HISS run on HfCuGaAl [Pmmm], Au substituting for Ga, 1 in 8 finished: N(E) within ~0.4 eV of EF = 0.282 states/eV per atom
r²SCAN run on rhombohedral Zr2VFe3 [R-3m], tantalum replacing zirconium (Ta_Zr), substituted fraction x = 1/8 (remark: doubtful) finished: N(E) within ~0.4 eV of EF = 0.798 states/eV per atom, spin polarization near the Fermi level = 20.13 %, total magnetization of the cell = 16.42 μB, largest local spin magnetic moment μ_spin = 2.451 μB
GGA-PBEsol run on monoclinic LaRhSi2 [P21/m], neutral missing lanthanum atom (V_La), supercell of 32 atoms finished: N(E) within ~0.4 eV of EF = 0.491 states/eV per atom
MS-PBEl run on SrNiAl2 [R3m], Ag substituting for Ni, 12.5% Ag finished: N(E) within ~0.4 eV of EF = 0.563 states/eV per atom
r2SCAN+rVV10 run on rhombohedral Ta2V3Mo [R-3m], niobium replacing vanadium (Nb_V), substituted fraction x = 1/12 (remark: doubtful: the average over energy may be far from the value at the Fermi level itself, and can even change the other way) finished: N(E) within ~0.4 eV of EF = 0.642 states/eV per atom
rev-vdW-DF2 run on TiAl3N4 [I4/mmm], Pb substituting for Ti, 20% Pb finished: N(E) within ~0.4 eV of EF = 0.294 states/eV per atom
GGA-PBEsol run on InCoTiS3 [P21/m], Cd substituting for Ti, 1 in 6 finished: N(E) within ~0.4 eV of EF = 0.550 states/eV per atom, spin polarization near the Fermi level = -8.58 %, total magnetization of the cell = 3.385 μB, largest local spin magnetic moment μ_spin = 0.651 μB
GGA-PBEsol run on orthorhombic Rb2AgBr3Cl [Amm2] finished: N(E) within ~0.4 eV of EF = 0.322 states/eV per atom, VRH shear modulus G = 6.12 GPa, isotropic Young's modulus in the Voigt–Reuss–Hill (VRH) scheme = 15.53 GPa, Hill-averaged Poisson ratio = 0.269